DFT results

r2SCAN+rVV10 run on a-SiO2 with 4.1 surface OH sites per nm², band of the Si-O stretch of OH bonded to Si (mixed with the motion of the slab's own bonds; the lower in wavenumber of 2 such; one mode per cell) at the reacting site before the step O-H* + O-Hf(C5H5)(NMe2)2* → (O)2Hf(C5H5)(NMe2)* + HNMe2 (earlier: HfCp(NMe2)3 binds at O-H and loses NMe2 as HNMe2), 1.5 nm² cell (remark: not checked against measurements; one small patch, and a learned potential made the glass) finished: absolute IR intensity A per cell (E-field perpendicular to the surface) = 1.3 km/mol
rev-vdW-DF2 run on Si(100)-(2×1), with one H on each dimer atom, band of the C-C stretch of CH bonded to two C and Ru (the higher in wavenumber of 2 such; 2 modes per cell) at the reacting site after the step Si-H* + RuCp2 → Si-Ru(C5H5)* + CpH, 1.2 nm² cell (remark: not checked against measurements; the product may have lower forms) finished: absolute IR intensity A per cell (E-field perpendicular to the surface) = 1.6 km/mol
DFT-PBEsol run on β-phase Si3N4 (0001) surface with areal densities of 6.0 NH2/nm² and 6.0 NH/nm², band of the bend of NH bonded to two Si (the 3rd highest in wavenumber of 3 such; one mode per cell) at the reacting site after the step N-H* + SiMe3Cl → N-SiMe2Cl* + CH4, 1.5 nm² cell (remark: not checked against measurements; the product may have lower forms) finished: absolute IR intensity A per cell (E-field perpendicular to the surface) = 0.5 km/mol